Calculated properties

Within PBEsol, orthorhombic ordered MgNi$_{2}$As$_{0.5}$P$_{1.5}$ (Amm2) (under +1.8% shear between [100] and [001]) (remark: without LO-TO splitting) is found to have a highest optical phonon frequency at Γ of 493 cm⁻¹. Within PBEsol, triclinic ordered GaSbTe$_{0.5}$S$_{1.5}$Se (P1) is found to have a calculated energy gap of 1.0 eV.